DFT results

r2SCAN gives a random alloy of Sc0.5Hf0.5Al3 [Pm-3m] an energy of mixing of -10.0 meV atom⁻¹, a regular solution parameter Ω of -0.160 eV per shared site, a density of 4.74 g cm⁻³ and a volume in excess of the Vegard's law prediction of -0.2 %.
r2SCAN+rVV10 gives a configurationally random alloy of Cu2CdSnTe1.5S2.5 [I-42m] an energy of mixing of 31.3 meV atom⁻¹, a regular solution parameter Ω of 0.267 eV per shared site, a density of 5.47 g cm⁻³ and a volume in excess of the Vegard's law prediction of -0.3 %.
r2SCAN predicts that a configurationally random alloy of Sr1.5Ba1.5V2O8 [R-3m] has an energy of mixing of 8.6 meV atom⁻¹, a regular solution parameter Ω of 0.149 eV per shared site, a density of 4.83 g cm⁻³ and a volume in excess of the Vegard's law prediction of 0.3 %.
r2SCAN predicts that a configurationally random alloy of Al3.75Fe0.25C3 [R-3m] has an energy of mixing of 39.9 meV atom⁻¹, a regular solution parameter Ω of 1.191 eV per shared site, a density of 3.12 g cm⁻³ and a volume in excess of the Vegard's law prediction of 1.2 %.
r2SCAN gives a configurationally random alloy of Nb0.75Hf0.25B2 [P6/mmm] an energy of mixing of 0.2 meV atom⁻¹, a regular solution parameter Ω of 0.003 eV per shared site, a density of 8.02 g cm⁻³ and a volume in excess of the Vegard's law prediction of -0.1 %.
r2SCAN+rVV10 predicts that a configurationally random alloy of Ga0.733Ru0.267Sb [F-43m] has an energy of mixing of 57.2 meV atom⁻¹, a regular solution parameter Ω of 0.585 eV per shared site, a density of 6.04 g cm⁻³ and a volume in excess of the Vegard's law prediction of 0.2 %.
r2SCAN predicts that a configurationally random alloy of Ta0.5Y0.5B2 [P6/mmm] has an energy of mixing of -59.2 meV atom⁻¹, a regular solution parameter Ω of -0.711 eV per shared site, a density of 8.38 g cm⁻³ and a volume in excess of the Vegard's law prediction of -2.1 %.
r2SCAN+rVV10 predicts that a configurationally random alloy of Mo0.75Zr0.25S2 [R3m] has an energy of mixing of 72.3 meV atom⁻¹, a regular solution parameter Ω of 1.157 eV per shared site, a net spin moment ms of 0.02 μ_B/atom, a density of 4.65 g cm⁻³ and a volume in excess of the Vegard's law prediction of -1.1 %.